First-principles data

| formula | symmetry | case | theory | remark | density of electronic states g(E) within roughly 0.2 eV on either side of the Fermi level [states/eV per atom] | ⟨v_F⟩ [10⁵ m/s] | energy relative to the unstrained structure [meV per atom] |
|---|---|---|---|---|---|---|---|
| indium antimonide In3Sb | Pmm2 | (100) biaxial strain, ε = -3.6% | DFT-LDA | doubtful | 0.537 | 8.273 | 18.59 |